Calculated properties

gas-phase electron-impact dissociative ionization e + TeCl(NiPr2) → Te(NiPr2)⁺ + Cl + 2e / B2GP-PLYP-D3(BJ)//ωB97X-D3(BJ) (remark: not checked against measurements; a ground state's spin is unsure) / thermochemical onset at 0 K: 9.71 eV
gas-phase dissociative ionization e⁻ + HfCl2(OMe)2 → HfCl2(OMe) + OCH3⁺ (rearranged) + 2 e⁻ / CCSD(T)//ωB97X-D3(BJ) (remark: not checked against measurements) / thermochemical onset at 0 K: 12.48 eV
gas-phase ion-pair formation e⁻ + SnF(hmds) → Sn(hmds)⁺ + F⁻ + e⁻, hmds: bis(trimethylsilyl)amido / ωB97M-V//ωB97X-D3(BJ) (remark: not checked against measurements) / thermochemical onset at 0 K: 7.66 eV
gas-phase ion-pair formation e⁻ + SiCl3(hmds) → SiCl2(hmds)⁺ (rearranged) + Cl⁻ + e⁻, hmds: bis(trimethylsilyl)amido / PBE0-D3(BJ)//ωB97X-D3(BJ) (remark: not checked against measurements) / thermochemical onset at 0 K: 6.52 eV
gas-phase dissociative electron attachment e⁻ + CrO2H(NMe2) → CrO2H⁻ + NMe2 / r2SCAN-D4//ωB97X-D3(BJ) (remark: not checked against measurements; the double hybrid and the other functionals disagree) / thermochemical onset at 0 K: 0.66 eV
gas-phase dissociative ionization e⁻ + SiF2(SMe) → SiF2 + SMe⁺ (rearranged) + 2 e⁻ / B2GP-PLYP-D3(BJ)//ωB97X-D3(BJ) (remark: not checked against measurements) / thermochemical onset at 0 K: 9.56 eV
gas-phase dissociative electron attachment e⁻ + SiMe3(NEtMe) → SiMe2(NEtMe) + CH3⁻ / CCSD(T)//ωB97X-D3(BJ) (remark: not checked against measurements) / thermochemical onset at 0 K: 3.80 eV
gas-phase dissociative ionization e⁻ + Hf(OMe)4(PMe3) → Hf(OMe)4⁺ + PMe3 + 2 e⁻ / ωB97M-V//ωB97X-D3(BJ) (remark: not checked against measurements) / thermochemical onset at 0 K: 9.61 eV
gas-phase dissociative electron attachment e⁻ + SbCl2(OiPr) → SbCl2 + OiPr⁻ / PBE0-D3(BJ)//ωB97X-D3(BJ) (remark: not checked against measurements) / thermochemical onset at 0 K: 1.41 eV
gas-phase dissociative electron attachment e⁻ + ZrCl2(OiPr) → ZrCl(OiPr) + Cl⁻ / CCSD(T)//ωB97X-D3(BJ) (remark: not checked against measurements; a ground state's spin is unsure) / thermochemical onset at 0 K: 1.90 eV
ReO2Cl2⁻ formation by electron attachment to gas-phase ReO2Cl3 with loss of a neutral chlorine atom / CCSD(T)//ωB97X-D3(BJ) (remark: not checked against measurements; some of this molecule's thresholds have a large triples correction) / thermochemical onset at 0 K: -0.93 eV
gas-phase dissociative ionization e⁻ + SbMe2(NiPr2) → SbMe2 + NiPr2⁺ (rearranged) + 2 e⁻ / ωB97M-V//ωB97X-D3(BJ) (remark: not checked against measurements) / thermochemical onset at 0 K: 6.79 eV